Calculated properties

Task: estimate the GGA-PBEsol result for P42/nmc-phase HfO2 whose cation sites are 12.5% Al and whose O sites are 3.12% vacant, the vacancies compensating the dopant (clamped to the polar phase's (001) plane at -2% biaxial strain, in its own lowest orientation, one quasi-random Hf28Al4O62 cell) (remark: the same calculation in r2SCAN+rVV10 missed its lab check; a more distorted form of the stress-free polar phase is lower; the tetragonal cell is distorted, and is tetragonal only on average).
Answer: energy relative to the polar Pca21 film -53.9 meV per formula unit

Q: What does HSE06-D3(BJ)//r2SCAN+rVV10 with a CCSD(T) cluster correction give for the etch step (*Ge)2(*GeCl)GeCl + H2O(g) + H2O(g) → (*Ge)2(*GeCl)Ge(OH) + HCl(g) + H2O(g) (H2O replacing Cl, with a second H2O as the proton's relay) on dimerized Ge(100)-(2×1) with one terminal Ge-Cl bond per dimer atom (1.28 nm² cell) (remark: r2SCAN+rVV10 missed its lab check on barriers; a higher saddle may lie on the way; a lower path may exist; the saddle may be that of another motion)?
A: The reverse barrier (from the adsorbed products) is 0.19 eV.

Task: estimate the PBEsol ΔSCF on r2SCAN+rVV10 geometries result for a C atom (in C5H9O2; bonded to 3 H and C; one of 2 alike) of reacted acetylacetone (enol) (turned into C5H9O2 (with H from the slab, on Si)) on H/Si(111) (1 ML, one H on each top Si) (coverage 0.87 per nm²) (remark: not checked against measurements; other products may be lower).
Answer: core-level C 1s binding-energy shift (relative to C bonded to 3 H and C in gaseous Hacac, a mean over 2 such atoms) -1.68 eV

Q: What does rev-vdW-DF2 give for a neighbouring Nb_Mo + O_Se defect pair in a free-standing 2H-MoSe2 monolayer (remark: not checked against measurements)?
A: The binding energy (positive if they attract) (between neutral defects) is 0.25 eV.

Task: estimate the DD-r2SCAN result for a pair made of a Zn dopant on a Ga site and a F dopant on a N site in alpha-GaN (in its lowest form at each charge) (remark: not checked against measurements).
Answer: transition level above valence band (+1/-1) 3.40 eV, pressure coefficient of the transition level's height above the valence band (+1/-1) 0 meV/GPa and pressure coefficient of the transition level's depth below the conduction band (+1/-1) 37 meV/GPa

Task: estimate the r2SCAN+rVV10 result for the ligand transfer F* + HCl → Cl* + HF, which hands Cl to the added Zn atom (originally bonded to 5 F) on ZnF2(110) slab with one more ZnF2 unit (1.65 nm² cell) (remark: the product has a lower form).
Answer: zero-point correction to the reaction energy (from the separated reactants to the separated products) 0.03 eV

Task: estimate the LAK on r2SCAN geometries result for an H atom (of a hydroxyl; nearest O at 0.979 and 1.93 Å; its O has In at 2.17 Å (which has 6 O), Ga at 2.28 Å (6 O), In at 2.35 Å (5 O)) at interstitial H (charge -1; as a hydroxyl; nearest metals In at 2.5 Å, In at 2.7 Å, In at 2.8 Å, Ga at 2.8 Å and Ga at 2.9 Å) in amorphous multicomponent oxide with In, Ga and Zn cations in a mole ratio of 10:1:1 (remark: such values missed their lab check, which had only other elements; a learned potential made the glass; it may ionize in a larger cell; metals trap two of the electrons, and in HSE06 such forms are almost never as stable as charge +1).
Answer: quadrupole coupling C_Q of ²H 0.253 MHz and field-gradient asymmetry η 0.04

Task: estimate the RPBE on r2SCAN geometries result for Mg on Ta's site in amorphous TaC (mean over sites) (remark: not checked against measurements; a learned potential made the glass; some hops don't start from their lowest state; only 2 sites gave a value; sites were chosen for an easy hop of the host's atom).
Answer: binding energy to a neighbouring Ta vacancy (positive if they attract) 0.10 eV

Q: What does r2SCAN+rVV10 give for the band of the O-C stretch of CH3 bonded to O (2 modes per cell) at the reacting site after the step O-H* + SiPh(OMe)3 → O-SiPh(OMe)2* + MeOH on hydroxylated α-Al2O3(0001), with 15.3 bridging OH per nm² (1.4 nm² cell) (remark: such values missed their lab check in r2SCAN+rVV10; the product may have lower forms)?
A: The harmonic wavenumber of the band's lowest mode is 1088 cm-1 and the harmonic wavenumber of the band's highest mode is 1104 cm-1.

Q: What does one-shot HSE06 on r2SCAN+rVV10 orbitals and geometries give for a slab model of the tetragonal Hf0.5Zr0.5O2 (101) surface (P42/nmc, free-standing, 6 cation layers) (indexed on a 3.6 × 3.6 × 5.2 Å cell, Hf and Zr in alternate planes, bare, doped with 1 Ba for Hf and 1 O vacancy per 45 Å² cell, dopants in the middle layers) (remark: not checked against measurements; includes the doped film's leaving its phase; the k-mesh can miss a band edge)?
A: The ionisation energy (face with the higher vacuum level) is 7.60 eV, the ionisation energy (face with the lower vacuum level) is 7.22 eV, the electron affinity (face with the higher vacuum level) is 2.32 eV, the electron affinity (face with the lower vacuum level) is 1.93 eV and the theoretical band gap (counting any surface states) is 5.29 eV.

Q: What does rev-vdW-DF2 on r2SCAN+rVV10 geometries give for the reaction Si-C + H2S → Si-SH + H-C of one molecule with one Si-C bond in H-free amorphous silicon oxycarbide with 9 at.% C (Si42C10O64 model) (at one 1.89 Å bond picked as typical, with the attacked Si bonded to 2 O and 2 C, and the leaving C to 4 Si at angles of 82°, 112° and 120° to the bond) (remark: barely checked against measurements; the glass is a bond-switching model; probably about 0.2 eV too low, to judge by coupled cluster on molecules)?
A: The transition-state energy (relative to the free gas and the empty glass) is 3.23 eV and the activation barrier (from the molecule's lowest state beside the bond) is 3.65 eV.

Task: estimate the r2SCAN+rVV10 result for an unsupported (111) nanosheet comprising 6 cationic layers of orthorhombic Pca21-HfO2 (polar axis c, with 1 × (OH⁻ added on the positive face and H⁺ added on the negative face), doped with 1 Si for Hf per 45 Å² cell, dopants in the outermost cation layer at the polarization's negative face) (remark: not checked against measurements; includes a lasting rearrangement of the host; sensitive to the arrangement of H; the k-mesh can miss a band edge).
Answer: ionisation energy (polarization's positive face) 6.51 eV, ionisation energy (polarization's negative face) 6.85 eV, electron affinity (polarization's positive face) 2.39 eV, electron affinity (polarization's negative face) 2.73 eV and theoretical band gap (counting any surface states) 4.12 eV